First-principles data

orthorhombic ordered Sn0.75Ge0.25O2 (Immm), neutral hydrogen interstitial, 24-atom simulation cell / DFT (PBE) / largest shift of a host atom 0.318 Å
HfTiSi4 (F222), neutral O interstitial, 36-atom cell / DFT (PBEsol) / largest shift of a host atom 0.621 Å
monoclinic PbSi3O8 (C2), neutral vacant oxygen site (site 4 of 4), 24-atom simulation cell / DFT (PBEsol) / largest shift of a host atom 0.560 Å
trigonal ordered MoS1.5Se0.5 (P3m1), neutral native molybdenum interstitial, 24-atom simulation cell / rev-vdW-DF2 / largest shift of a host atom 0.981 Å
L12 HfIr3, neutral oxygen interstitial, 32-atom simulation cell / r2SCAN meta-GGA / largest shift of a host atom 0.145 Å
rock salt lead sulfide, neutral hydrogen interstitial, 32-atom simulation cell / DFT (PBE) / largest shift of a host atom 0.259 Å
monoclinic yttrium tantalum niobium oxide Y2TaNbO8 (C2), neutral native oxygen interstitial, 24-atom simulation cell / r2SCAN meta-GGA / largest shift of a host atom 0.591 Å
β-tin silicon, neutral hydrogen interstitial, 32-atom simulation cell / DFT (PBEsol) / largest shift of a host atom 0.424 Å